DFT results

Task: estimate the harmonic transition-state theory on rev-vdW-DF2 result for H2O* → OH* + H* on Mo(110) precovered with 1.8 CH2CHCHCH2/nm² (cell cross-section 1.12 nm^2) (remark: this method missed its lab check on clean surfaces' barriers; the layer has a lower arrangement that the search missed; any barrier to entering the layer is left out).
Answer: log10 of the probability of reaction per impinging gas molecule at 300 °C, provided the layer does not block it -0.2

Q: What does harmonic transition-state theory on optB88-vdW//rev-vdW-DF2 give for the reaction Ru(C6H6)(tmm)* → Ru(tmm)* + C6H6* on Ru(0001) precovered with 7.5 CO per nm² (1.59 nm² cell, tmm: trimethylenemethane) (remark: the same calculation in rev-vdW-DF2 missed its lab check on clean surfaces' barriers; any barrier to entering the layer is left out; DFT didn't follow the whole path; may be too fast, as any rise to the separated fragments isn't counted)?
A: The log10 of the probability of reaction per impinging gas molecule at 300 °C, provided the layer does not block it is 0.0.

Q: What does harmonic transition-state theory on RPBE//rev-vdW-DF2 give for the reaction Rh(EtCp)(chd)* → Rh(cyclo[C(CHCH3)CHCHCHCH])(chd)* + H* on Rh(111) precovered with 5.7 NH per nm² (1.57 nm² cell, chd: 1,3-cyclohexadiene) (remark: the barrier may be too high, as the path starts above the reactants' lowest state; any barrier to entering the layer is left out; may be too fast, as any rise to the separated fragments isn't counted)?
A: The log10 of the probability of reaction per impinging gas molecule at 300 °C, provided the layer does not block it is -26.7.

Task: estimate the harmonic transition-state theory on optB88-vdW//rev-vdW-DF2 result for the reaction Ir(EtCp)(chd)* → Ir(EtCp)* + chd* on Ir(111) precovered with 5.6 CO per nm² (1.61 nm² cell, chd: 1,3-cyclohexadiene) (remark: the same calculation in rev-vdW-DF2 missed its lab check on clean surfaces' barriers; the barrier may be too high, as the path starts above the reactants' lowest state; any barrier to entering the layer is left out; DFT didn't follow the whole path; may be too fast, as any rise to the separated fragments isn't counted).
Answer: log10 of the probability of reaction per impinging gas molecule at 300 °C, provided the layer does not block it -4.9

Task: estimate the harmonic transition-state theory on r²SCAN+rVV10//rev-vdW-DF2 result for the dissociation of MoF5* into MoF4* and F* on the Si-terminated (112) surface of tetragonal MoSi2 precovered with 16.9 Si/nm² (cell cross-section 1.24 nm^2) (remark: the same calculation in rev-vdW-DF2 missed its lab check on clean surfaces' barriers; the layer has a lower arrangement that the search missed; the surface itself rearranges; counts from the reactant's rearranged layer; no saddle, as the path falls straight to the products; may be too fast, as any rise to the separated fragments isn't counted).
Answer: log10 γ at 300 °C, γ = reaction probability per gas-surface collision 0.0